Computed values

A substitutional Bi impurity at the Cu site (Bi_Cu) in copper zinc tin sulphide [I-42m] (site fraction 1/10) was studied in HSE06 hybrid DFT, where its energy of substitution equals 3.89 eV.